DFT results

When Nb4Au [C2/m] is calculated with DFT (PBEsol), the density of states within about 0.2 eV of the Fermi level is 0.907 states/eV per atom, the shear modulus (Hill average) is 57.24 GPa, the Young's modulus (Hill average) is 155.8 GPa, the Poisson's ratio (Hill average) is 0.361, the longitudinal speed of sound in a polycrystal is 4.912 km/s and the transverse speed of sound in a polycrystal is 2.291 km/s.
We ran r2SCAN meta-GGA on Sc2SeS [P63/mmc] and found that its density of states within about 0.2 eV of the Fermi level is 0.378 states/eV per atom.
We ran DFT (PBEsol) on MoRu3Al2 [Cmmm, No. 65] and found that its density of states within about 0.2 eV of the Fermi level is 0.360 states/eV per atom, its shear modulus (Hill average) is 118.6 GPa, its Young's modulus (Hill average) is 307.0 GPa, its Drude plasma energy (mean over directions) is 3.868 eV, its resistivity times mean free path, ρλ (mean over directions) is 15.97 10⁻¹⁶ Ω m² and its Poisson's ratio (Hill average) is 0.294.
When Ta3Mo [Immm, No. 71] (in the Zr3Mo lattice) is calculated with revTPSS, the density of states within about 0.2 eV of the Fermi level is 1.079 states/eV per atom and the mean Fermi velocity is 3.794 10⁵ m/s.